rhombohedral CuRh5Al9 [R3, rhombohedral] by SOGGA11 → formation energy -0.87 eV/atom
tetragonal Ga4NPAs2 [I-42m, tetragonal] by WC (remark: doubtful: it includes the strain energy of another functional's geometry) → formation energy -0.27 eV/atom
trigonal Sr3Pb2Nb4O15 [P3m1, trigonal] by PBEsol → formation energy -2.67 eV/atom
chalcopyrite BeGeAs2 by MS2 (remark: doubtful: it includes the strain energy of another functional's geometry) → formation energy -0.25 eV/atom
orthorhombic Mg3RuPd2In2Ge [Amm2, orthorhombic] by PET-OMat-S (machine-learned potential) → formation energy -0.40 eV/atom
monoclinic ordered W0.5Mo0.5S0.5Se1.5 [P2_1/m, monoclinic], nanosheet, 1 layer by r²SCAN+D3(BJ) → formation energy -0.68 eV/atom
orthorhombic HfTi2N [Cmmm, orthorhombic] by HSE06 (remark: doubtful: it includes the strain energy of another functional's geometry) → formation energy -1.09 eV/atom
monoclinic ordered RhAs0.5Sb0.5 [P2_1/c, monoclinic] by PET-OMat-S (machine-learned potential) → formation energy -0.45 eV/atom
rhombohedral Sc4PdZnGa2 [R-3m, rhombohedral] by PBEsol → formation energy -0.66 eV/atom
Sr4PbS5 [I4/mmm] by HSE06 → formation energy -1.99 eV/atom
monoclinic TiMoReS6 [Cm, monoclinic], nanosheet, 1 layer by LDA (remark: doubtful: it includes the strain energy of another functional's geometry) → formation energy -1.03 eV/atom
orthorhombic Sc5Rh6Ga [Immm, orthorhombic] by PBEsol → formation energy -0.98 eV/atom